α-cristobalite SiO₂(101) slab with single (Q3) silanols at a coverage of 4.9 nm⁻², C atom (in C4H10Ga; bonded to 3 H and C; one of 2 alike) of the adsorbed product of the step O-H* + GaEt3 → O-GaEt2* + C2H6, coverage 0.61 per nm²
functional: r2SCAN on r2SCAN+rVV10 geometries
remark: the product may have lower forms
ground-state q_Bader(C): 0.03 e
Q_Bader of C (final state, incl. core-hole charge): -1.07 e
number of electrons gained by the adsorbate on core-hole formation from Bader analysis, which overestimates the charge transfer: 0.07